Computed values

Formula	Space group	Case	Functional	Remark	Result
Li2TiO3	Imm2	-	HSE06	-	computed bandgap energy 4.08 eV
ordered Mg0.8Zn0.2O	I4/m	-	LDA	-	computed direct gap Eg,dir 3.925 eV
Sn3Si5	I-42m	-	r2SCAN	-	heat of formation 0.13 eV atom⁻¹
SrLaNS	R3m	-	PBEsol	-	average volume per atom 21.8 Å³/atom
AlNb2TaB8	P6/mmm	-	MS-PBEl	-	N(E) within ~0.4 eV of EF 0.237 states/eV per atom
GaInPSb	Pmm2	-	r2SCAN	-	average volume per atom 27.1 Å³/atom
Ga2GeS	I-42d	at 4 GPa	PET-OMat-S (machine-learned potential)	-	softest optical mode frequency at q = 0 (negative if unstable) 65.16 cm^-1
lanthanum diarsenide	P21/m	-	HSE06	doubtful	N(E) within ~0.2 eV of EF 0.292 states/eV per atom